{"compound": "neutral hydrolysis of the Si-O bond in the silicon oxynitride cluster model Si(NH₂)₃-OSiH₃ in water", "system": "+3 explicit H2O, pure H2O, associative", "method": "ωB97M-V/SMD//B3LYP-D4", "remark": "this method missed its lab check; probably overstates the barrier, as another protonated group would leave first", "gas-phase electronic contribution to ΔG‡ at 25 °C [kJ/mol]": 16.4, "continuum solvation contribution to ΔG‡ at 25 °C [kJ/mol]": 43.0, "zero-point energy contribution to the Gibbs free energy of activation at 25 °C [kJ/mol]": 2.9, "finite-temperature enthalpy correction to the Gibbs free energy barrier (without ZPVE) at 25 °C [kJ/mol]": -8.0, "entropic barrier −TΔS‡ at 25 °C [kJ/mol]": 20.3}
{"compound": "aqueous cleavage of the Si-C bond of Si(OH)3-CH2Cl (a cluster model of a low-k film, as made or after a plasma) by OH⁻", "system": "3 added explicit waters, c(etchant) = 1 mol/L, along the associative path", "method": "ωB97M-V/SMD//B3LYP-D4", "remark": "this method missed its lab check", "gas-phase electronic contribution to ΔG‡ at 25 °C [kJ/mol]": 57.0, "continuum solvation contribution to ΔG‡ at 25 °C [kJ/mol]": 34.0, "zero-point energy contribution to the Gibbs free energy of activation at 25 °C [kJ/mol]": -1.7, "finite-temperature enthalpy correction to the Gibbs free energy barrier (without ZPVE) at 25 °C [kJ/mol]": -1.6, "entropic barrier −TΔS‡ at 25 °C [kJ/mol]": 4.5}
{"compound": "aqueous-phase scission of the Si-C linkage by HF₂⁻ in the SiF₃-CH₃ cluster representing an organosilicate low-κ dielectric", "system": "6 added explicit waters, c(etchant) = 1 mol/L, along the associative path", "method": "ωB97M-V/SMD//B3LYP-D4", "remark": "this method missed its lab check", "gas-phase electronic contribution to ΔG‡ at 25 °C [kJ/mol]": 139.8, "continuum solvation contribution to ΔG‡ at 25 °C [kJ/mol]": -78.0, "zero-point energy contribution to the Gibbs free energy of activation at 25 °C [kJ/mol]": -1.9, "finite-temperature enthalpy correction to the Gibbs free energy barrier (without ZPVE) at 25 °C [kJ/mol]": 1.2, "entropic barrier −TΔS‡ at 25 °C [kJ/mol]": 51.4}
{"compound": "aqueous oxidation of the Si-Si bond of Si(OSiH3)2(SiH3)-SiH3 (a cluster model of silicon under its native oxide) by peracetic acid", "system": "3 extra explicit H2O, [etchant] = 1 M, multistep oxidation pathway", "method": "ωB97M-V/SMD//B3LYP-D4", "remark": "this method missed its lab check", "gas-phase electronic contribution to ΔG‡ at 25 °C [kJ/mol]": 21.9, "continuum solvation contribution to ΔG‡ at 25 °C [kJ/mol]": -6.7, "zero-point energy contribution to the Gibbs free energy of activation at 25 °C [kJ/mol]": 7.8, "finite-temperature enthalpy correction to the Gibbs free energy barrier (without ZPVE) at 25 °C [kJ/mol]": -4.6, "entropic barrier −TΔS‡ at 25 °C [kJ/mol]": 69.6}
{"compound": "the aqueous cleavage of the Si-N bond of Si(OH)3-NHSi(CH3)3 (a cluster model of SiCN) by H3PO4", "system": "3 further explicit waters, etchant at 1 mol/L, associative path", "method": "ωB97M-V/SMD//B3LYP-D4", "remark": "this method missed its lab check; ωB97M-V's Si-N barriers are far below those from measured etch rates", "gas-phase electronic contribution to ΔG‡ at 25 °C [kJ/mol]": 81.8, "continuum solvation contribution to ΔG‡ at 25 °C [kJ/mol]": -53.4, "zero-point energy contribution to the Gibbs free energy of activation at 25 °C [kJ/mol]": -5.7, "finite-temperature enthalpy correction to the Gibbs free energy barrier (without ZPVE) at 25 °C [kJ/mol]": -0.5, "entropic barrier −TΔS‡ at 25 °C [kJ/mol]": -0.4}
{"compound": "aqueous reaction of HCl with Si(OH)₃–NH₂ (a molecular model of silicon nitride) to cleave the Si–N linkage", "system": "3 additional explicit water molecules, 1 M preassociated etchant, associative pathway", "method": "ωB97M-V/SMD//B3LYP-D4", "remark": "this method missed its lab check; ωB97M-V's Si-N barriers are far below those from measured etch rates", "gas-phase electronic contribution to ΔG‡ at 25 °C [kJ/mol]": 53.5, "continuum solvation contribution to ΔG‡ at 25 °C [kJ/mol]": 5.2, "zero-point energy contribution to the Gibbs free energy of activation at 25 °C [kJ/mol]": -8.8, "finite-temperature enthalpy correction to the Gibbs free energy barrier (without ZPVE) at 25 °C [kJ/mol]": 4.4, "entropic barrier −TΔS‡ at 25 °C [kJ/mol]": -10.9}
{"compound": "GeH₂(OH)-SGeH₃ + Br₂ reaction in water (Ge–S bond oxidation, cluster model of GeS₂)", "system": "3 extra explicit H2O, [etchant] = 1 M, multistep oxidation pathway", "method": "ωB97M-V/SMD//B3LYP-D4", "remark": "this method missed its lab check; the vibrations don't confirm a saddle; B3LYP-D4 and ωB97M-V disagree, so the saddle may be misplaced", "gas-phase electronic contribution to ΔG‡ at 25 °C [kJ/mol]": -49.2, "continuum solvation contribution to ΔG‡ at 25 °C [kJ/mol]": 15.7, "zero-point energy contribution to the Gibbs free energy of activation at 25 °C [kJ/mol]": 6.4, "finite-temperature enthalpy correction to the Gibbs free energy barrier (without ZPVE) at 25 °C [kJ/mol]": -0.1, "entropic barrier −TΔS‡ at 25 °C [kJ/mol]": 58.4}
{"compound": "hydrolytic cleavage of the silicon–germanium bond of the SiGe model compound SiH(GeH₃)(OH)-GeH₃ by H2O in an aqueous medium", "system": "3 additional explicit water molecules, pure water, direct pathway without an adduct", "method": "ωB97M-V/SMD//B3LYP-D4", "remark": "this method missed its lab check; ωB97M-V's barriers for Ge and SiGe are far above those from measured etch rates", "gas-phase electronic contribution to ΔG‡ at 25 °C [kJ/mol]": 104.6, "continuum solvation contribution to ΔG‡ at 25 °C [kJ/mol]": -69.0, "zero-point energy contribution to the Gibbs free energy of activation at 25 °C [kJ/mol]": 2.7, "finite-temperature enthalpy correction to the Gibbs free energy barrier (without ZPVE) at 25 °C [kJ/mol]": -1.6, "entropic barrier −TΔS‡ at 25 °C [kJ/mol]": 46.2}
{"compound": "aqueous cleavage of the Si-N bond of Si(OH)3-NHSiH3 (a cluster model of silicon nitride) by water (helped by NH4⁺)", "system": "3 added explicit waters, c(etchant) = 1 mol/L, along the associative path", "method": "ωB97M-V/SMD//B3LYP-D4", "remark": "this method missed its lab check; ωB97M-V's Si-N barriers are far below those from measured etch rates", "gas-phase electronic contribution to ΔG‡ at 25 °C [kJ/mol]": -47.3, "continuum solvation contribution to ΔG‡ at 25 °C [kJ/mol]": 54.6, "zero-point energy contribution to the Gibbs free energy of activation at 25 °C [kJ/mol]": 5.6, "finite-temperature enthalpy correction to the Gibbs free energy barrier (without ZPVE) at 25 °C [kJ/mol]": -4.5, "entropic barrier −TΔS‡ at 25 °C [kJ/mol]": 62.8}
{"compound": "wet-etch step in which HF in water breaks the B-N bond of the SiBN cluster model B(OH)₂-NHSiH₃", "system": "3 added explicit waters, c(etchant) = 1 mol/L, along the associative path", "method": "ωB97M-V/SMD//B3LYP-D4", "remark": "this method missed its lab check", "gas-phase electronic contribution to ΔG‡ at 25 °C [kJ/mol]": 43.9, "continuum solvation contribution to ΔG‡ at 25 °C [kJ/mol]": -22.1, "zero-point energy contribution to the Gibbs free energy of activation at 25 °C [kJ/mol]": 1.9, "finite-temperature enthalpy correction to the Gibbs free energy barrier (without ZPVE) at 25 °C [kJ/mol]": 0.9, "entropic barrier −TΔS‡ at 25 °C [kJ/mol]": 47.5}
{"compound": "wet-etch step in which HF in water breaks the Ge-Si bond of the SiGe cluster model Ge(GeH₃)₂(OH)-SiH₃", "system": "3 more waters included explicitly, 1 mol dm⁻³ etchant, proceeds directly with no adduct", "method": "ωB97M-V/SMD//B3LYP-D4", "remark": "this method missed its lab check; ωB97M-V's barriers for Ge and SiGe are far above those from measured etch rates", "gas-phase electronic contribution to ΔG‡ at 25 °C [kJ/mol]": 135.3, "continuum solvation contribution to ΔG‡ at 25 °C [kJ/mol]": -25.1, "zero-point energy contribution to the Gibbs free energy of activation at 25 °C [kJ/mol]": -9.9, "finite-temperature enthalpy correction to the Gibbs free energy barrier (without ZPVE) at 25 °C [kJ/mol]": 1.3, "entropic barrier −TΔS‡ at 25 °C [kJ/mol]": 49.3}
{"compound": "the aqueous cleavage of the Si-Ge bond of SiF3-GeH3 (a cluster model of SiGe) by water", "system": "3 further explicit waters, in pure water, associative path", "method": "ωB97M-V/SMD//B3LYP-D4", "remark": "this method missed its lab check; ωB97M-V's barriers for Ge and SiGe are far above those from measured etch rates", "gas-phase electronic contribution to ΔG‡ at 25 °C [kJ/mol]": 102.8, "continuum solvation contribution to ΔG‡ at 25 °C [kJ/mol]": -65.5, "zero-point energy contribution to the Gibbs free energy of activation at 25 °C [kJ/mol]": -1.8, "finite-temperature enthalpy correction to the Gibbs free energy barrier (without ZPVE) at 25 °C [kJ/mol]": 0.8, "entropic barrier −TΔS‡ at 25 °C [kJ/mol]": 39.9}